Simulation summary

cleavage of the Si–N bond of the silicon nitride cluster model SiF₃-N(SiH₃)₂ by HF in aqueous solution, associative attack at 1 molar etchant, with 6 more water molecules included explicitly
functional: LC-ωPBE-D3(BJ)/SMD//B3LYP-D4
remark: this method missed its lab check
ΔG(separated reactants → adduct Int4) at 25 °C: -23.7 kJ mol⁻¹
relative Gibbs energy of transition state 5 (Si–N scission, 25 °C, separated reactants = 0): -6.1 kJ mol⁻¹
relative Gibbs energy of the post-reaction complex (25 °C, separated reactants as zero): -29.8 kJ mol⁻¹

H₃PO₄-assisted hydrolysis of the Si–O bond in the silicon oxynitride cluster model Si(NH₂)₂(OH)-OSiH₃ in aqueous solution, associative attack at 1 molar etchant, with 3 more water molecules included explicitly
functional: r2SCAN-D4/SMD//B3LYP-D4
remark: this method missed its lab check
ΔG(separated reactants → adduct Int4) at 25 °C: -65.9 kJ mol⁻¹

the aqueous cleavage of the Ge-O bond of Ge(OH)F2-OSiH3 (a cluster model of SiGe's oxide) by H3PO4, 3 further explicit waters, etchant at 1 mol/L, associative path
functional: r2SCAN-D4/SMD//B3LYP-D4
remark: this method missed its lab check
ΔG(separated reactants → adduct Int4) at 25 °C: -11.2 kJ mol⁻¹
relative Gibbs energy of transition state 5 (Ge–O scission, 25 °C, separated reactants = 0): 4.8 kJ mol⁻¹
relative Gibbs energy of the post-reaction complex (25 °C, separated reactants as zero): -6.7 kJ mol⁻¹

H₃PO₄-mediated splitting of the Ge–O bond in the GeF₃-OSi(OH)₃ cluster model of germanium silicate in aqueous media, associative attack at 1 molar etchant, with 3 more water molecules included explicitly
functional: PBE0-D3(BJ)/SMD//B3LYP-D4
remark: this method missed its lab check
ΔG(separated reactants → adduct Int4) at 25 °C: -27.3 kJ mol⁻¹
ΔG of the fifth intermediate (adduct) vs. separated reactants at 25 °C: -26.6 kJ mol⁻¹
G_rel of the 6th TS (Ge–O bond scission, T = 25 °C, zero at separated reactants): -0.4 kJ mol⁻¹
relative Gibbs energy of the post-reaction complex (25 °C, separated reactants as zero): -18.2 kJ mol⁻¹

aqueous cleavage of the Si-O bond of Si(OH)3-OB(OH)3⁻ (a cluster model of borosilicate glass) by HF with HCl, 1 M pre-complexed etchant, +3 explicit H2O, associative route
functional: LC-ωPBE-D3(BJ)/SMD//B3LYP-D4
remark: this method missed its lab check
ΔG(separated reactants → adduct Int4) at 25 °C: -16.6 kJ mol⁻¹
relative Gibbs energy of transition state 5 (Si–O scission, 25 °C, separated reactants = 0): -6.9 kJ mol⁻¹
relative Gibbs energy of the post-reaction complex (25 °C, separated reactants as zero): -41.8 kJ mol⁻¹